Calculated properties

Task: estimate the r2SCAN+rVV10 result for a surface O atom (bonded to 5 Al; 2.2 Å below the adsorbate-free surface's top heavy atom; one of 2 alike) beside reacted SiH2 (split into Si (on O) and 2 × H (on Al)) on clean (0001) face of Al2O3 in the alpha phase (coverage 0.73 per nm²) (remark: other products may be lower).
Answer: shortest O–Al bond length 1.86 Å and largest bond length d(O–Al) 2.13 Å